Simulation summary

| crystal | system | theory | remark | result |
|---|---|---|---|---|
| an O vacancy with added N near the interface of amorphous Al2O3 on amorphous InGa3Zn2O8 | 1.1 Å into the amorphous InGa3Zn2O8 from interface 1 | TASK | one site in one model; a metastable level in HSE06; includes a wider rearrangement of the stack; the same calculation in HSE06 missed its lab check | thermodynamic transition level ε(+3/+2) relative to the valence band maximum of amorphous InGa3Zn2O8 1.48 eV; thermodynamic transition level ε(+2/+1) relative to the valence band maximum of amorphous InGa3Zn2O8 1.43 eV; thermodynamic transition level ε(+1/0) relative to the valence band maximum of amorphous InGa3Zn2O8 1.15 eV |
| near-interfacial V_O defect with one H atom added, a-HfO2 on a-InGa3Zn2O8 | in the amorphous InGa3Zn2O8, 0.7 Å away from interface 1 | HISS | one site in one model; the passivant doesn't stay bonded at the defect; its depth differs with its charge; the same calculation in HSE06 missed its lab check | thermodynamic transition level ε(+3/+1) relative to the valence band maximum of amorphous InGa3Zn2O8 3.74 eV |